| Compound | System | Functional | Remark | Initial-state contribution to the defect-induced Zn 2p binding-energy shift of an atom 4.7 Å from the defect's center [eV] |
|---|---|---|---|---|
| a-Al₂O₃/a-In₃GaZn₂O₈ stack | O vacancy with added 2 H (charge +4; 2.0 Å into the amorphous In3GaZn2O8 from the interface; nearest its centre are H at 1.1 Å, O at 1.1 Å and H at 1.3 Å) in a stack | PBEsol on HSE06 geometries | atoms' shifts narrowly missed their lab check; one small model of the interface; includes a wider rearrangement of the stack; the passivant doesn't stay bonded at the defect | 0.98 |